Computed values

r2SCAN+DMFT at 600 K with a fixed double counting, paramagnetic, with an assumed rate for phonons predicts that V2Mn3Fe4AlSi2 in P-3m1, No. 164 (double counting: fixed, bands: r2scan, kelvin: 600) (remark: with mostly assumed scattering) has a paramagnetic-state thermoelectric power at 600 K from dynamical mean-field theory of 67 uV/K.

r2SCAN+DMFT at 600 K with a fixed double counting, paramagnetic, with an assumed rate for phonons predicts that ScMnCo4Al2 in P4/mmm, No. 123 (double counting: fixed, bands: r2scan, kelvin: 600) (remark: sensitive to the assumed scattering) has a paramagnetic-state thermoelectric power at 600 K from dynamical mean-field theory of -31 uV/K.

r2SCAN+DMFT at 600 K with J = 1.1 eV and a fixed double counting, paramagnetic, with an assumed rate for phonons gives KBa3Mn6Ga2As8 in P-3m1, No. 164 (j: 1.1, double counting: fixed, bands: r2scan, kelvin: 600) (remark: sensitive to the assumed scattering) a paramagnetic-state thermoelectric power at 600 K from dynamical mean-field theory of -10 uV/K.

r2SCAN+DMFT at 600 K with a fixed double counting, paramagnetic, with an assumed rate for phonons gives FePd4 in I4/m, No. 87 (remark: sensitive to the assumed scattering) a paramagnetic-state thermoelectric power at 600 K from dynamical mean-field theory of 16 uV/K.

PBEsol+DMFT at 600 K with a fixed double counting, paramagnetic, with an assumed rate for phonons predicts that V7Fe17Ga8 in I4mm, No. 107 (double counting: fixed, bands: pbesol, kelvin: 600) (remark: sensitive to the assumed scattering) has a paramagnetic-state thermoelectric power at 600 K from dynamical mean-field theory of -19 uV/K.

PBEsol+DMFT at 600 K with a fixed double counting, paramagnetic, with an assumed rate for phonons predicts that Ti4V4Fe15Si9 in F-43m (double counting: fixed, bands: pbesol, kelvin: 600) (remark: sensitive to the assumed scattering) has a paramagnetic-state thermoelectric power at 600 K from dynamical mean-field theory of -63 uV/K.